compound & space group & method & calculated band-gap energy [eV] & observed \\
\hline
CsAuSe2 & P4/mbm & hybrid DFT (HSE06) & 1.81 & - \\
Ag2Fe2TeSe3 & C2 & DFT (r2SCAN) & 0.55 & - \\
B1 Li8 Sn1 & R$\bar{3}$m & DFT (r2SCAN) & 0.00 & - \\
Cd3 Cs2 Pb1 & Pmma & hybrid DFT (HSE06) & 0.00 & - \\
chalcopyrite CdSiAs2 & I-42d & r2SCANh & 1.61 & band gap 1.55 eV (chalcopyrite) \\
I1 Sc1 Se1 & Pmmn & r2SCAN+rVV10 & 1.69 & - \\
Cu6TaVS8 & F-43m & DD-r2SCANH with spin-orbit coupling & 2.42 & - \\
Fe1 O5 Sr4 & Pmn2$_{1}$ & r2SCAN+U & 2.11 & - \\